compound, symmetry, case, method, remark, result
gas-phase dissociative electron attachment e⁻ + Al(OiPr) → Al⁻ + OiPr, -, -, B2GP-PLYP-D3(BJ)//ωB97X-D3(BJ), not checked against measurements, 0 K thermochemical threshold energy 4.83 eV
wurtzite GaN, "P6₃mc, No. 186", "(Fᵢ–Al(Ga)) defect complex, charge +1, atom: F with 1 N at 1.54 Å and 1 Al at 1.79 Å, part of the defect", r2SCAN, -, ground-state Bader charge of F -0.61 e
gaseous RuH(PF3)2⁻, -, "singlet, anion of: hydridobis(trifluorophosphine)ruthenium", ωB97X-D3(BJ), -, zero-point energy 0.749 eV
a free-standing (100) film of 4 cation layers cut from tetragonal (P42/nmc) ZrO2, -, "indexed on a 3.6 × 3.6 × 5.2 Å cell, bare", HSE06 on r2SCAN+rVV10 geometries, not checked against measurements, energy of the uncleaved crystal above the bulk monoclinic phase (space group P21/c) 95.3 meV per cation
gas-phase dissociation Nb(NtBu)(OH)3 → Nb(OH)3 + NtBu, -, -, B2GP-PLYP-D3(BJ)//ωB97X-D3(BJ), not checked against measurements; a ground state's spin is unsure, "bond strength (BDE, 0 K) 6.00 eV"
GaInO₄Zn, "R3m, No. 160", "Na(Ga), ordered structure, charge state -2, phonon-carrier scattering neglected, defect concentration 1×10²⁰ cm⁻³, directionally averaged", HSE06 (partly with r2SCAN force constants) + T-matrix and Boltzmann transport, "the same calculation in r2SCAN missed its lab check on dopants that give free carriers; the defect's scattering is probably a little low; the real, disordered material conducts heat much less well", κ_lat at 300 K with the defect modeled as a pure force-constant perturbation 21.1 W m-1 K-1
"Cl-covered Si0.75Ge0.25(001)-2×1, strained to the lattice of Si (−1.0%)", -, "reaction GeH4(g) + Cl* → H* + GeH3Cl(g) (exchange with a surface group; the two bonds swap partners) at a surface Si atom, 2.36 nm² cell", ωB97M-V//r2SCAN+rVV10 with a CCSD(T) cluster correction, not checked against measurements; one random arrangement of the alloy, "adsorption energy prior to reaction, negative for binding -0.14 eV; reaction energy from separated reactants to separated products 0.24 eV; reaction energy to the adsorbed product state, referenced to the separated reactants, before desorption 0.06 eV; E_des (product) 0.18 eV"
diamond cubic Si, "Fd3̄m, No. 227", "Cd(Si), charge +1, spin 3/2, about Td symmetry, nucleus: Si with 4 Si at 2.33 to 2.36 Å, 3.89 Å from the atom with the most spin, mean of 12 alike", HSE06, the isotropic part lacks core polarization, ²⁹Si Fermi contact term 1.04 MHz; anisotropic part b of the silicon-29 hyperfine interaction (where A∥ = a + 2b) -1.21 MHz